Simulation summary

r²SCAN molecular dynamics predicts that the recoil ejection of AsS from the surface of GaAs(100)-(2×2), ending in As-S pairs (kick along the outward normal to the group AsS as a whole with ligands that it shared with its neighbours, which has 2 As-Ga and 2 S-Ga bonds to the surface and whose As is outermost, 1.28 nm² cell at 0 K, one trajectory after a recoil of 7.787 eV) has an atomic-sphere magnetic moment of the AsS group at t = 15.08 fs of 0.00 μ_B, an atomic-sphere magnetic moment of the AsS group at t = 31.75 fs of 0.00 μ_B, an atomic-sphere magnetic moment of the AsS group at t = 52.81 fs of 0.38 μ_B, an atomic-sphere magnetic moment of the AsS group at t = 78.18 fs of 0.42 μ_B, an atomic-sphere magnetic moment of the AsS group at t = 112.15 fs of 0.56 μ_B and an atomic-sphere magnetic moment of the AsS group at t = 150.37 fs of 0.47 μ_B.